Calculated properties

rhombohedral AgPd₃Zn₄ (R3̄m), external pressure of 2 GPa by PBEsol -> lattice parameter a 5.649 angstrom, unit cell dimension c 12.30 angstrom, calculated density 10.09 g/cc, mean nearest-neighbour distance 2.620 angstrom, distance from silver to the closest atom in its first coordination shell 2.620 angstrom, longest Ag–X distance (X = first-shell neighbor) 2.824 angstrom